| Formula | Space group | System | Theory | Remark | Result |
|---|---|---|---|---|---|
| In4Ga4P3As5 | P3m1 | - | MACE-MPA-0 (machine-learned potential) | - | lowest ω$_{opt}$(Γ) (< 0 if imaginary) 24.93 1/cm |
| NiAl$_{7}$ | I4/mmm | biaxially strained by +3.6% in the (001) plane, cell otherwise fixed | DFT-PBEsol | - | lowest ω$_{opt}$(Γ) (< 0 if imaginary) 26.53 1/cm |
| ZrS | P4/nmm | - | DFT-PBE | - | lowest ω$_{opt}$(Γ) (< 0 if imaginary) 38.08 1/cm |
| SiGe | R3m | +1% biaxial strain in the (0001) plane, other dimensions held | DFT-PBE | - | lowest ω$_{opt}$(Γ) (< 0 if imaginary) 89.77 1/cm |
| ordered W$_{0.5}$Mo$_{0.5}$S$_{2}$ | P$\bar{6}$m2 | biaxially strained by +2% in the (0001) plane, cell otherwise fixed | PBE+D3(BJ) | - | lowest ω$_{opt}$(Γ) (< 0 if imaginary) 30.61 1/cm; direction-averaged optical dielectric constant 12.33 |
| ordered In$_{0.25}$Al$_{0.75}$As | P$\bar{4}$m2 | with the lattice vectors of GaAl$_{3}$As$_{4}$ | DFT-PBE | - | lowest ω$_{opt}$(Γ) (< 0 if imaginary) 51.17 1/cm |
| YIn$_{4}$N$_{5}$ | I4/mmm | - | DFT-r2SCAN | doubtful | lowest ω$_{opt}$(Γ) (< 0 if imaginary) 84.84 1/cm |
| ZrAlB$_{4}$ | Pmmm | biaxially strained by +1% in the (001) plane | DFT (LDA) | - | lowest ω$_{opt}$(Γ) (< 0 if imaginary) 142.3 1/cm |
| MoSSe | - | 2D sheet, strained +4.8% along both in-plane axes | revPBE | - | lowest ω$_{opt}$(Γ) (< 0 if imaginary) 108.1 1/cm |
| Sc$_{2}$InAlN$_{4}$ | Cm | at a pressure of 2.5 GPa | DFT-PBE | - | lowest ω$_{opt}$(Γ) (< 0 if imaginary) 147.4 1/cm; direction-averaged optical dielectric constant 8.671 |
| zinc-blende cadmium sulphide | F$\bar{4}$3m | under uniaxial strain of +1.5% in the [111] direction | revPBE+D3 | - | lowest ω$_{opt}$(Γ) (< 0 if imaginary) 243.9 1/cm |
| In$_{2}$Ga$_{2}$N$_{3}$F$_{3}$ | R3 | - | PET-MAD-S 1.6 (machine-learned potential) | - | lowest ω$_{opt}$(Γ) (< 0 if imaginary) 65.87 1/cm |